{"compound": "SrYAlTiO6", "space_group": "R3", "method": "r²SCAN", "magnetic moment per atom [μB/atom]": 0.00}
{"compound": "LiCaMgSbTe", "space_group": "P3m1", "method": "r²SCAN", "magnetic moment per atom [μB/atom]": 0.00}
{"compound": "Ni3W4S8Br6", "space_group": "P312", "method": "r2SCAN+rVV10", "remark": "the magnetic order is undecided", "magnetic moment per atom [μB/atom]": 0.29}
{"compound": "ordered Sn0.75Ge0.25Se", "space_group": "Pm", "method": "r2SCAN+rVV10", "magnetic moment per atom [μB/atom]": 0.00}